DFT results

Task: estimate the DFT (PBEsol) result for Ta substituting for Nb (site 1 of 5) in Nb14ZnSn (P4/mmm) (1 in 28).
Answer: electronic density of states near the Fermi level (within about 0.4 eV) 1.042 states/eV per atom